| Formula | Space group | Functional | Magnetic moment per atom [Bohr magnetons per atom] |
|---|---|---|---|
| Sc6Co2Te | Immm, orthorhombic | r2SCAN | 0.00 |
| Gd3Mn2C6 | P63/m | r2SCAN | 1.65 |
| LiTl2EuCl6 | P21/c | r2SCAN+rVV10 | 0.00 |
| La2CoTi3O10 | I-4m2, tetragonal | r2SCAN+U | 0.00 |
| LaTiRh | P4/nmm, tetragonal | r2SCAN | 0.00 |
| Tl2MgFeF6 | Immm, orthorhombic | r2SCAN+U | 0.00 |
| CsK2IrO4 | I4/mmm | r2SCAN | 0.00 |
| TiVO4 | Pm | r2SCAN+U | 0.17 |
| Y2Co2Al | C2/c, monoclinic | r2SCAN | 0.00 |
| K3Cd2OsO6 | C2/m, monoclinic | r2SCAN | 0.00 |
| ZrTiGe | I4/mmm | r2SCAN | 0.00 |
| Ba3CrU2O9 | Cm, monoclinic | r2SCAN+U | 0.00 |